Crystal  Case  Theory  Remark  Result
amorphous InGaZnO_x (In/Ga/Zn molar ratio 2/3/1)  O atom (bonded to 1 In, 1 Ga and 1 Zn; 2.89 Å from the defect) at an O vacancy holding one H (charge +1; as H on metal; the missing O was bonded to 1 In, 2 Ga and 1 Zn; nearest metals Ga at 1.8 Å, Zn at 2.2 Å, In at 2.4 Å, Ga at 3.1 Å and Zn at 3.5 Å)  LAK on r2SCAN geometries  such values missed their lab check; a learned potential made the glass; includes a lasting rearrangement of the glass  ¹⁷O quadrupole coupling constant (C_Q) 6.33 MHz
amorphous In-Ga-Zn oxide (In:Ga:Zn = 1:4:1)  O atom (bonded to 1 In and 2 Ga; 2.94 Å from the defect) at interstitial H (charge -1; as a hydroxyl; nearest metals Ga at 2.5 Å, Ga at 2.7 Å, In at 2.7 Å, In at 2.7 Å and Zn at 2.8 Å)  LAK on r2SCAN geometries  such values missed their lab check; a learned potential made the glass; metals trap two of the electrons, and in HSE06 such forms are almost never as stable as charge +1; includes a lasting rearrangement of the glass  ¹⁷O quadrupole coupling constant (C_Q) 3.87 MHz
amorphous Ga2O3  O atom (bonded to 3 Ga; 2.68 Å from the defect) at interstitial H (charge +1; as a hydroxyl; nearest metals Ga at 2.3 Å, Ga at 2.4 Å, Ga at 2.7 Å, Ga at 2.7 Å and Ga at 3.0 Å)  HSE06 on r2SCAN geometries  such values missed their lab check; a learned potential made the glass  ¹⁷O quadrupole coupling constant (C_Q) 5.82 MHz
amorphous InGaZnO_x (In/Ga/Zn molar ratio 1/2/1)  O atom (bonded to 1 In, 1 Ga and 1 Zn; 3.37 Å from the defect) at interstitial H (charge -1; as a hydroxyl; nearest metals Ga at 2.2 Å, Zn at 2.4 Å, Zn at 2.5 Å, Ga at 2.5 Å and Zn at 2.6 Å)  r2SCAN  such values missed their lab check; a learned potential made the glass; metals trap two of the electrons, and in HSE06 such forms are almost never as stable as charge +1; includes a lasting rearrangement of the glass  ¹⁷O quadrupole coupling constant (C_Q) 5.41 MHz; asymmetry parameter of the nuclear quadrupole interaction 0.34